DFT results

Formula; Method; Remark; Reaction energy for separately adsorbed reactants and products [eV]
elementary step CH3C* + * → CH2C* + H* on Mo(321); r2SCAN+rVV10//rev-vdW-DF2; not checked against measurements; -0.69
the reaction CH3C(O)CHCHCHC* → CH3C(O)CHCCHC* + H* on Ru(0001); RPBE//rev-vdW-DF2; not checked against measurements; -0.27